Simulation summary

Within r2SCAN molecular dynamics, the recoil ejection of Si from the surface of bare Si(111), with adatoms and rest atoms (2×2) (kick along the outward normal to the Si atom, which has 3 Si-Si bonds to the surface and lies 0.70 Å below the highest atom, 1.54 nm² cell at 0 K, one trajectory after a recoil of 7.681 eV) is found to have a normal kinetic energy of the Si atom at 7.55 fs of 6.79 eV, a normal kinetic energy of the Si atom at 16 fs of 4.76 eV, a normal kinetic energy of the Si atom at 24.59 fs of 2.98 eV, a normal kinetic energy of the Si atom at 38.27 fs of 1.57 eV, a normal kinetic energy of the Si atom at 57.26 fs of 0.81 eV and a normal kinetic energy of the Si atom at 80.94 fs of 0.50 eV.